DFT results

When a Ge vacancy near the interface of SiO2 on Si0.75Ge0.25(110) strained to Si (2.8 Å into the Si0.75Ge0.25 from interface 1, at a site bonded to 4 Si) is calculated with HSE06 (remark: one site in one model; a metastable level; a nearby site is lower; a lower state of another sort isn't counted; this method missed its lab check), the thermodynamic charge transition level ε(-1/-2) referenced to the Si0.75Ge0.25 valence band maximum is 0.82 eV, the (-1/-2) charge transition level below the CBM of Si0.75Ge0.25 is 0.08 eV, the trap energy ET − EV for the -1/-2 transition, with respect to the a-SiO2 valence band is 4.64 eV and the (-1/-2) charge transition level below the CBM of amorphous SiO2 is 2.84 eV.
We ran HSE06 on a Ge vacancy near the interface of HfO2/SiO2 on Si0.75Ge0.25(001) pseudomorphically strained to Si (d = 1.7 Å from interface 4 into Si0.75Ge0.25, bottom (001) face of Si0.75Ge0.25 facing SiO2, 4-fold Si coordination) (remark: one site in one model; one charge is only metastable; the defect moves or rebonds away from this site; includes a wider rearrangement of the stack; its rebonding leaves an atom further out short of a bond; not converged with the cell's size; this method missed its lab check) and found that its thermodynamic charge transition level ε(+2/0) referenced to the Si0.75Ge0.25 valence band maximum is -0.64 eV, its (+2/0) charge transition level below the CBM of Si0.75Ge0.25 is 1.56 eV, its trap energy ET − EV for the +2/0 transition, with respect to the a-HfO2 valence band is 2.86 eV, its (+2/0) charge transition level below the CBM of amorphous HfO2 is 2.70 eV, its trap energy ET − EV for the +2/0 transition, with respect to the a-SiO2 valence band is 3.42 eV and its (+2/0) charge transition level below the CBM of amorphous SiO2 is 4.05 eV.
When In on Si's site near the interface of pseudomorphic Si0.75Ge0.25 on Si(001) (2.0 Å into the Si from interface 1, at a site bonded to 4 Si) is calculated with TASK (remark: one site in one model; one charge is only metastable; the same calculation in HSE06 missed its lab check), the thermodynamic charge transition level ε(0/-1) referenced to the Si0.75Ge0.25 valence band maximum is -0.16 eV.